α-gallium(III) nitride, Mn atom occupying a Ga lattice site complexed with a Li interstitial, charge +1, spin 2, about C1 symmetry, nucleus: Ga with 4 N at 1.94 to 1.96 Å, 3.14 Å from the atom with the most spin
functional: DD-PBE0 on HSE06 geometries
remark: the isotropic part lacks core polarization
gallium-69 contact hyperfine constant: 14.3 MHz
axial hyperfine coupling constant b of ⁶⁹Ga (with A∥ = a + 2b): 1.04 MHz

monoclinic gallium(III) oxide, In atom occupying a Ga lattice site complexed with a missing Ga atom, charge -2, spin 1/2, on the Ga site with 4 O at a mean 1.84 Å and the Ga site with 6 O at a mean 2.00 Å, about Cs symmetry, nucleus: Ga with 6 O at 1.93 to 2.06 Å, part of the defect, 3.59 Å from the atom with the most spin
functional: DD-PBE0 on HSE06 geometries
remark: the isotropic part lacks core polarization
gallium-69 contact hyperfine constant: -1.21 MHz
axial hyperfine coupling constant b of ⁶⁹Ga (with A∥ = a + 2b): 0.41 MHz